First-principles data

orthorhombic TaVP2 (Pmm2, #25) by PET-MAD-S 1.6 (machine-learned potential) -> bulk modulus 173 GPa
rhombohedral CrMoCSi (R3m, #160) by DFT (LDA) (remark: doubtful: it includes the strain energy of another functional's geometry) -> heat of formation -0.2 eV/atom
CsCu2Cl3 (Cmcm) by GLLB-SC -> reciprocal of the direction-averaged inverse hole effective mass 2.710 m_e
monoclinic MgZn3Cd2O6 (Cm, #8), -1% biaxial strain in the (100) plane by PW91 -> V/N 14 Å³/atom
monoclinic YIn2N3 (C2/c, #15) by PBE0@PBE -> computed lowest direct bandgap 2.582 eV
trigonal ordered In0.25Ga0.625Al0.125N (P3m1, #156), -0.8% biaxial strain in the (0001) plane by GFN1-xTB (tight binding) -> strain energy per atom 1.027 meV per atom, mean in-plane stress σ∥ (positive = tensile) -1.505 GPa
alpha-elemental tin by DFT (LDA) -> D(E) averaged from about 0.2 eV below to about 0.2 eV above EF 0.081 states/eV per atom
orthorhombic SiS2 (Ibam) by r2SCAN+rVV10 -> conduction-band effective mass 0.86 m_e